When an O atom (bonded to 1 In and 2 Ga at 1.83 to 2.12 Å) in a-In–Ga–Zn–O with cation ratio In:Ga:Zn = 1:4:1 (quenched structure 3, no defects) is calculated with r2SCAN with semicore states (remark: such values missed their lab check; a learned potential made the glass), the ¹⁷O QCC (C_Q) is 5.72 MHz.